DFT results

## TiZnIn2 in P4/mmm, Li substituting for Zn, 1 in 8
PBEsol results
substitution energy: -0.55 eV

## InGaSSe in P3m1, freestanding sheet, 4 layers
LDA results
mean electron mass: 0.16 electron masses

## Pt2PdNi3 in P3m1
PET-OMat-S (machine-learned potential) results
energy of formation: 0.02 eV per atom

## MgZn2Al2 in I4/mmm, (100) surface, 7.7 Å film
TM results
remark: doubtful
density of states within about 0.2 eV of the Fermi level: 0.415 states/eV per atom

## L12 ZrPt$_3$
TASK results
theoretical band gap: 0.00 eV

## RhCo$_2$Ni in P4mm
SevenNet-l3i5 (machine-learned potential) results
volume: 11.8 Å³ per atom

## B$_2$PSb in R3m, neutral F interstitial ($\mathrm{F_{i}}$), 32-atom cell
r²SCAN results
remark: doubtful: the moment doesn't fit the electron count, so bands are partly filled on this k-mesh
theoretical gap between filled and empty levels: 0.000 eV

## AsP$_3$ in P$\bar{1}$
r2SCAN+D3(BJ) results
density: 3.400 g/cm³
mean distance to the nearest neighbour: 2.244 Å
lattice constant a: 5.628 Å
lattice constant b: 5.638 Å
lattice constant c: 5.640 Å
mean distance from P to its 3 nearest neighbours: 2.264 Å

## LaPd4ZnAl2 in R-3m
BLYP results
density of states within about 0.4 eV of the Fermi level: 0.460 states/eV per atom

## In$_4$Al$_4$P$_3$As$_5$ in Cm, neutral In vacancy defect ($\mathrm{Vac_{In}}$) (site 4 of 4), 32-atom cell
r2SCAN+D3(BJ) results
remark: doubtful: the moment doesn't fit the electron count, so bands are partly filled on this k-mesh
net spin moment of the cell: 2.082 μB
largest spin moment on one atom: 0.450 μB

## K$_4$Si$_2$AsP$_3$ in Cm
HSE06 results
theoretical band gap: 1.91 eV

## CsLiCdTe$_2$ in I$\bar{4}$m2, (100) facet, 6.9 Å film
HSE06 results
theoretical smallest direct gap: 2.075 eV